Rb₃YBr₆ (R3̄, rhombohedral), at the lattice parameters of Rb₃ScBr₆ | r2SCAN | εs: 6.0
SrCuGa₃ (I4mm, tetragonal) | PBEsol | bulk modulus B: 66 GPa
ordered VTe₁.₇₅Se₀.₂₅ (P3m1, trigonal) | rVV10 | V/N: 25.8 A^3/atom
NaCdPO₄ (I4̄, tetragonal) | r2SCAN | unit-cell parameter a: 5.319 Å | c: 7.623 Å | ρ: 3.548 g/cm3 | average nearest-neighbor distance: 1.741 Å | distance from sodium to the closest atom in its first coordination shell: 2.288 Å | d_max from Na to its first coordination shell: 2.288 Å